Calculated properties

r²SCAN gives MgBiS2I (C2/m, #12) a formation energy of -0.99 eV/atom.
SevenNet-0 (machine-learned potential) gives Nb2Ta2CN2 (Imm2) a formation energy of -0.82 eV/atom.
PBEsol predicts that ordered Hg0.75Cd0.25S0.25Se0.75 (R3m, #160) has a formation energy of -0.20 eV/atom.
PBEsol predicts that Mg2Cu3S4Te (R3m, #160) has a formation energy of -0.47 eV/atom.
HSE06 predicts that NaZn2AlO4 (I-42m, #121) has a formation energy of -2.09 eV/atom.
r²SCAN gives La4NAsSb2 (P2/m, #10) a formation energy of -1.40 eV/atom.
r²SCAN gives TiNiAs (P63/mmc, #194) (remark: doubtful: it relaxed to a cell whose proportions differ from the given one's by over 8%) a formation energy of -0.68 eV/atom.
HSE06 predicts that BaSr2CaPd (P4/mmm, #123) (remark: doubtful: it includes the strain energy of another functional's geometry) has a formation energy of -0.32 eV/atom.
PBEsol predicts that BAl3SbAs3 (P3m1, #156) has a formation energy of -0.02 eV/atom.
PET-OMAD-S (machine-learned potential) gives Pd2HgCu3 (P4/mmm, #123) a formation energy of -0.07 eV/atom.
vdW-DF3-opt1 predicts that ZrPdIn2 (P4/mmm) has a formation energy of -0.46 eV/atom.
HSE06 gives MoAlB4 (P6/mmm, #191) a formation energy of -0.18 eV/atom.
PBEsol gives GdBr2I (Cmcm, #63) a formation energy of -1.92 eV/atom.
PBEsol gives Nb3CrC4 (Pm-3m) a formation energy of -0.39 eV/atom.
WC predicts that ordered TaZr0.5Ti0.5N2 (P3m1, #156) (remark: doubtful: it includes the strain energy of another functional's geometry) has a formation energy of -1.55 eV/atom.
HSE06 gives Zn3Sn (R-3m, #166) (remark: doubtful: it includes the strain energy of another functional's geometry) a formation energy of 0.17 eV/atom.
LDA predicts that Sc2AsO (R-3m, #166) has a formation energy of -2.22 eV/atom.
PBEsol predicts that ordered In0.4Ga0.6Sb0.6As0.4 (R3m, #160) has a formation energy of -0.12 eV/atom.
PET-OMat-S (machine-learned potential) predicts that Li3H3N2 (Pm) has a formation energy of -0.54 eV/atom.
r²SCAN-L gives NbZrTa2Ge2 (I4mm, #107) a formation energy of -0.48 eV/atom.
r²SCAN gives ordered GeS0.2Te0.8 (R-3m, #166) a formation energy of -0.01 eV/atom.
MACE-MPA-0 (machine-learned potential) gives Sn2Se3 (tin sesquiselenide) (R-3m, #166) (remark: doubtful: it includes the strain energy of another functional's geometry) a formation energy of -0.37 eV/atom.
MACE-MPA-0 (machine-learned potential) predicts that Bi3SbS4O4 (Amm2) has a formation energy of -0.88 eV/atom.
LDA gives diindium pentatelluride(I) (remark: doubtful: it includes the strain energy of another functional's geometry) a formation energy of -0.17 eV/atom. Measurements on In2Te5 (phase not stated) find a formation enthalpy of -45.8 kcal/mol, or -0.284 eV/atom (298 K).